r2SCAN+U gives Fe2MgBa2B2P4O18 (P-1) a quadrupole coupling size (B) of 1.16 MHz and a highest NQR line (B) of 0.583 MHz.

r2SCAN+rVV10 shifted to the HSE06 gap gives Na3Ca2PaTe6 (C2/m) a refractive index at long wavelengths of 2.48, an electronic permittivity of 6.17, a refractive index at 589 nm of 2.79, a birefringence at long wavelengths of 0.080, a birefringence at 589 nm of 0.130 and an onset of direct absorption at 1 per μm of 2.43 eV.

DFT (r2SCAN) gives Al2Ir2FeMnTi2 (P-4m2) an interband ε2 (3 eV) of 23 and an interband ε2 (5 eV) of 11.

r2SCAN+rVV10 shifted to the HSE06 gap gives Fr2NpS3 (C2/c) a computed onset above band gap of 0.28 eV, an onset of direct absorption at 10 per μm of 2.36 eV, a direct absorption at 589 nm of 0.18 per μm and an efficiency of an ideal solar cell 0.5 μm thick by direct absorption of 14.7 %.

DFT (r2SCAN) predicts that Fe6ZnAl (Amm2) has a magnetisation of 1.84 T and a spin polarisation at Fermi level of -39 %.

r2SCAN+SOC predicts that cubic cadmium monosulfide (F-43m) has a r2SCAN gap with the coupling of 1.53 eV. In experiments on it, the band gap is 2.42 eV (sphalerite, 298 K).

DFT (r2SCAN) gives LiCeCuS3 (P21/m) a mean electron effective mass of 40.00 m_e.

DFT (r2SCAN) predicts that In2RuSc2 (I4/mmm) has a plasma frequency of 4.05 eV, a rms Fermi velocity of 5.42 ×10⁵ m/s, a resistivity times mean free path of 19.7 ×10⁻¹⁶ Ω m², a lowest plasma frequency of 3.85 eV, a highest plasma frequency of 4.14 eV and a resistivity times mean free path along best axis of 18.3 ×10⁻¹⁶ Ω m².

r2SCAN+SOC gives SrLiRb2Br5 (Cmc21) a r2SCAN gap with the coupling of 4.89 eV.

r2SCAN+U gives YCoO3 (Pnma) a bulk modulus of 219 GPa.

r2SCAN shifted to the HSE06 gap gives CaGe(PO4)2 (C2/c) an onset of direct absorption at 1 per μm of 6.92 eV, a computed onset above band gap of 0.49 eV, an onset of direct absorption at 10 per μm of 7.66 eV, a direct absorption at 589 nm of 0.00 per μm and an efficiency of an ideal solar cell 0.5 μm thick by direct absorption of 0.0 %.

r2SCAN+U gives Cs2LiCoO4 (Fddd) a net magnetic moment of 0.00 μB/atom.

DFT (r2SCAN) predicts that BaCuSn4 (Cmcm) has a mean Bader basin volume (Ba) of 27.0 Å³, a mean Bader basin volume (Cu) of 16.6 Å³ and a mean Bader basin volume (Sn) of 29.4 Å³.

r2SCAN+rVV10 gives CsLiPaTe3 (P21/m) an electrons per atom (filled shells, Cs 5p) of 6.0, a band centre from the valence band top (filled shells, Cs 5p) of -9.03 eV, an electrons per atom (filled shells, Pa 6d) of 2.5, an electrons per atom (filled shells, Pa 5f) of 1.8, a band centre from the valence band top (filled shells, Pa 5f) of -0.72 eV and an electrons per atom (filled shells, Te 5s) of 1.7.

DFT (r2SCAN) gives Sn4AuIr (P4/mmm) a field gradient Vzz (Sn) of 11.3 ×10²¹ V/m² and a field gradient's asymmetry (Sn) of 0.98.

DFT (r2SCAN) gives TcAc6O12 (R-3) a mean electron effective mass of 16.00 m_e.

r2SCAN+rVV10 predicts that PdCuCs2Cl6 (I4/mmm) has a volume of 24.6 Å³/atom.

DFT (r2SCAN) predicts that IrMn2Mo (Imm2) has a computed band gap with spin-orbit coupling of 0.00 eV.

r2SCAN+U shifted to the HSE06 gap predicts that Mo3MnK4O12 (P-1) has an onset of direct absorption at 1 per μm of 3.92 eV, a computed onset above band gap of 0.00 eV, an onset of direct absorption at 10 per μm of 4.08 eV, a direct absorption at 589 nm of 0.00 per μm and an efficiency of an ideal solar cell 0.5 μm thick by direct absorption of 0.1 %.

r2SCAN+rVV10 shifted to the HSE06 gap predicts that NaBi2USe6 (R3) has a refractive index at 589 nm (across c) of 4.03 and a refractive index at 589 nm (along c) of 4.13.

DFT (r2SCAN) predicts that Ru6WSc5 (Cmmm) has a reflectance (450 nm) of 51 %, a reflectance (550 nm) of 52 %, a reflectance (633 nm) of 52 % and a reflectance (650 nm) of 52 %.

hybrid DFT (HSE06) gives MnCeBa2S5 (Cmc21) a computed least direct gap of 1.52 eV.

r2SCAN+U gives BaLaNiRuO6 (I-4) a density of 7.02 g/cm³.

hybrid DFT (HSE06) predicts that SiN2H4F2 (C2/m) has a computed least direct gap of 7.54 eV and a computed band gap with spin-orbit coupling of 7.50 eV.

DFT (r2SCAN) predicts that CuPd2Ca2 (Immm) has a unscreened plasma energy of free electrons of 4.74 eV, a least unscreened plasma energy over polarisations of 4.17 eV, a lowest plasmon of 7.43 eV, a plasmonic quality −ε1/ε2 at 633 nm of 0.28, a sunlight absorbed by an opaque piece of 44 % and a daylight through a 10 nm film of 40 %.

r2SCAN+SOC predicts that Pt3Pd2Fe (Cmmm) has a magnetic anisotropy constant of 5.33 MJ/m³, a magnetic anisotropy energy of 2.9 meV per magnetic atom, a magnetic anisotropy field of 20 T, a magnetic hardness parameter of 3.84, a bound on the energy product of 90 kJ/m³ and a spin magnetisation of 0.67 T.

DFT (r2SCAN) gives Ag2Na4SbP (Amm2) a mean electron effective mass of 0.32 m_e.

hybrid DFT (HSE06) gives Ca2IrO4 (P-62m) a computed least direct gap of 1.39 eV.

hybrid DFT (HSE06) predicts that BiCaO2F (P21/m) has a computed least direct gap of 4.06 eV, a computed band gap with spin-orbit coupling of 3.40 eV and a computed least direct gap with spin-orbit coupling of 3.90 eV.

r2SCAN+rVV10 gives AgCs5As2 (R-3m) a mean electron effective mass of 0.53 m_e.

DFT (r2SCAN) predicts that Al7Pd2Y2La (R-3m) has a plasma frequency of 4.02 eV, a rms Fermi velocity of 5.34 ×10⁵ m/s, a resistivity times mean free path of 17.1 ×10⁻¹⁶ Ω m², a lowest plasma frequency of 3.11 eV, a highest plasma frequency of 4.41 eV and a resistivity times mean free path along best axis of 14.4 ×10⁻¹⁶ Ω m².

r2SCAN+rVV10 gives BaAs2Te4 (Fdd2) a quadrupole coupling size (As) of 106 MHz and a highest NQR line (As) of 53.4 MHz.